Computed values

a single Zr adatom on 1L-MoSe2 was studied in transition-state theory on r²SCAN+rVV10 (remark: this method missed its lab check on barriers; the adatom is metastable, as it's lower once it enters or rearranges the surface), where its single-path hopping rate in the most favourable direction at 25 °C equals 11000 s⁻¹, its single-path hopping rate in the most favourable direction at 100 °C equals 680000 s⁻¹, its single-path hopping rate in the most favourable direction at 250 °C equals 7.6e+07 s⁻¹ and its single-path hopping rate in the most favourable direction at 400 °C equals 1e+09 s⁻¹. Within transition-state theory on RPBE with r²SCAN+rVV10's prefactor, a lone Al adatom on 1.5% biaxially compressed Cu(111) (remark: not checked against measurements; only a scale, as the barrier is under 3 kT) is found to have a single-path hopping rate in the most favourable direction at 25 °C of 4.8e+11 s⁻¹, a single-path hopping rate in the most favourable direction at 100 °C of 6.7e+11 s⁻¹, a single-path hopping rate in the most favourable direction at 250 °C of 9.8e+11 s⁻¹ and a single-path hopping rate in the most favourable direction at 400 °C of 1.2e+12 s⁻¹. an isolated Al adatom on clean β-Si3N4(0001) was studied in transition-state theory on PBEsol with r²SCAN+rVV10's prefactor (remark: the same calculation in r2SCAN+rVV10 missed its lab check on barriers; it lies within the top layers, so is no ordinary adatom; the program warned about an electronic state; the surface is metastable, as it has a lower form), where its single-path hopping rate in the most favourable direction at 25 °C equals 6.4e-14 s⁻¹, its single-path hopping rate in the most favourable direction at 100 °C equals 1.2e-08 s⁻¹, its single-path hopping rate in the most favourable direction at 250 °C equals 0.012 s⁻¹ and its single-path hopping rate in the most favourable direction at 400 °C equals 26 s⁻¹. atomic In on a single PtSe2 sheet (1T polytype, isolated adatom) was studied in transition-state theory on rev-vdW-DF2 with r²SCAN+rVV10's prefactor (remark: the same calculation in r2SCAN+rVV10 missed its lab check on barriers; only a scale, as the barrier is under 3 kT), where its single-path hopping rate in the most favourable direction at 250 °C equals 8.7e+10 s⁻¹ and its single-path hopping rate in the most favourable direction at 400 °C equals 1.7e+11 s⁻¹. Within transition-state theory on r²SCAN+rVV10, a lone Au adatom on biaxially stretched single-layer WS2 (1.5% tensile strain) (remark: this method missed its lab check on barriers; the prefactor is assumed, and may be tenfold off; only a scale, as the barrier is under 3 kT) is found to have a single-path hopping rate in the most favourable direction at 250 °C of 1.2e+12 s⁻¹ and a single-path hopping rate in the most favourable direction at 400 °C of 2.5e+12 s⁻¹. B_1 on Ti(0001) was studied in transition-state theory on r²SCAN+rVV10 (remark: this method missed its lab check on barriers; the adatom is metastable, as it's lower once it enters or rearranges the surface; the program warned about an electronic state; the prefactor is assumed, and may be tenfold off), where its single-path hopping rate in the most favourable direction at 25 °C equals 2e+09 s⁻¹, its single-path hopping rate in the most favourable direction at 100 °C equals 1.3e+10 s⁻¹, its single-path hopping rate in the most favourable direction at 250 °C equals 1.1e+11 s⁻¹ and its single-path hopping rate in the most favourable direction at 400 °C equals 4e+11 s⁻¹. Within transition-state theory on HSE06//r²SCAN+rVV10 with r²SCAN+rVV10's prefactor, a single Sn adatom on monolayer 1T-ZrS2 (remark: the same calculation in r2SCAN+rVV10 missed its lab check on barriers; the program warned about an electronic state; may depend on the cell and k-mesh) is found to have a single-path hopping rate in the most favourable direction at 25 °C of 44000 s⁻¹, a single-path hopping rate in the most favourable direction at 100 °C of 1.6e+06 s⁻¹, a single-path hopping rate in the most favourable direction at 250 °C of 9.3e+07 s⁻¹ and a single-path hopping rate in the most favourable direction at 400 °C of 8.9e+08 s⁻¹. a single Ru adatom on a pseudomorphic two-layer Mo film on Ru(0001) was studied in transition-state theory on PBEsol (remark: not checked against measurements; the search for paths was incomplete; a lower route may have been missed; the adatom is partly embedded, or the surface buckles under it; the added element's arrangement is assumed; the prefactor is assumed, and may be tenfold off), where its single-path hopping rate in the most favourable direction at 25 °C equals 4.7e+06 s⁻¹, its single-path hopping rate in the most favourable direction at 100 °C equals 1e+08 s⁻¹, its single-path hopping rate in the most favourable direction at 250 °C equals 3.5e+09 s⁻¹ and its single-path hopping rate in the most favourable direction at 400 °C equals 2.7e+10 s⁻¹. a single V adatom on bare Si(100), with buckled dimers (p(2×2)) was studied in transition-state theory on rev-vdW-DF2 with r²SCAN+rVV10's prefactor (remark: the same calculation in r2SCAN+rVV10 missed its lab check on barriers; the adatom is metastable, as it's lower once it enters or rearranges the surface; it lies within the top layers, so is no ordinary adatom; assumes that the spin changes freely along the path; functionals disagree on its spin), where its single-path hopping rate in the most favourable direction at 25 °C equals 3.2e-11 s⁻¹, its single-path hopping rate in the most favourable direction at 100 °C equals 1.8e-06 s⁻¹, its single-path hopping rate in the most favourable direction at 250 °C equals 0.48 s⁻¹ and its single-path hopping rate in the most favourable direction at 400 °C equals 480 s⁻¹. Within transition-state theory on rev-vdW-DF2 with r²SCAN+rVV10's prefactor, an adsorbed Sb monomer on TiN(111) precovered with one monolayer of O in the positions of the next N atoms (remark: the same calculation in r2SCAN+rVV10 missed its lab check on barriers; an idealized termination) is found to have a single-path hopping rate in the most favourable direction at 25 °C of 4.8e+08 s⁻¹, a single-path hopping rate in the most favourable direction at 100 °C of 2.6e+09 s⁻¹, a single-path hopping rate in the most favourable direction at 250 °C of 1.8e+10 s⁻¹ and a single-path hopping rate in the most favourable direction at 400 °C of 5.1e+10 s⁻¹. a single Ga adatom on 1L-WSe2 was studied in transition-state theory on r²SCAN+rVV10 (remark: this method missed its lab check on barriers; only a scale, as the barrier is under 3 kT), where its single-path hopping rate in the most favourable direction at 250 °C equals 8.2e+10 s⁻¹ and its single-path hopping rate in the most favourable direction at 400 °C equals 1.6e+11 s⁻¹. Ni_1 on Pd(111) was studied in transition-state theory on RPBE with PBEsol's prefactor (remark: the same calculation in r2SCAN+rVV10 missed its lab check on barriers; the slab's magnetism may be an artefact; only a scale, as the barrier is under 3 kT), where its single-path hopping rate in the most favourable direction at 250 °C equals 1.5e+11 s⁻¹ and its single-path hopping rate in the most favourable direction at 400 °C equals 2.8e+11 s⁻¹. a single Bi adatom on Mo(100) was studied in transition-state theory on r²SCAN+rVV10 with PBEsol's prefactor (remark: this method missed its lab check on barriers; the slab's magnetism may be an artefact), where its single-path hopping rate in the most favourable direction at 25 °C equals 0.00027 s⁻¹, its single-path hopping rate in the most favourable direction at 100 °C equals 0.44 s⁻¹, its single-path hopping rate in the most favourable direction at 250 °C equals 2000 s⁻¹ and its single-path hopping rate in the most favourable direction at 400 °C equals 210000 s⁻¹. a single S adatom on Rh(111) was studied in transition-state theory on PBEsol (remark: the same calculation in r2SCAN+rVV10 missed its lab check on barriers), where its single-path hopping rate in the most favourable direction at 25 °C equals 18000 s⁻¹, its single-path hopping rate in the most favourable direction at 100 °C equals 930000 s⁻¹, its single-path hopping rate in the most favourable direction at 250 °C equals 8.3e+07 s⁻¹ and its single-path hopping rate in the most favourable direction at 400 °C equals 1e+09 s⁻¹. a single Os adatom on 1L-MoTe2 was studied in transition-state theory on HSE06//r²SCAN+rVV10 with r²SCAN+rVV10's prefactor (remark: the same calculation in r2SCAN+rVV10 missed its lab check on barriers; the adatom is metastable, as it's lower once it enters or rearranges the surface), where its single-path hopping rate in the most favourable direction at 25 °C equals 1.3e-10 s⁻¹, its single-path hopping rate in the most favourable direction at 100 °C equals 4.7e-06 s⁻¹, its single-path hopping rate in the most favourable direction at 250 °C equals 0.76 s⁻¹ and its single-path hopping rate in the most favourable direction at 400 °C equals 590 s⁻¹. a single Cl atom adsorbed on the bare Ta-terminated θ-TaN(0001) surface was studied in transition-state theory on rev-vdW-DF2 (remark: the same calculation in r2SCAN+rVV10 missed its lab check on barriers), where its single-path hopping rate in the most favourable direction at 25 °C equals 360000 s⁻¹, its single-path hopping rate in the most favourable direction at 100 °C equals 9.5e+06 s⁻¹, its single-path hopping rate in the most favourable direction at 250 °C equals 4e+08 s⁻¹ and its single-path hopping rate in the most favourable direction at 400 °C equals 3.2e+09 s⁻¹.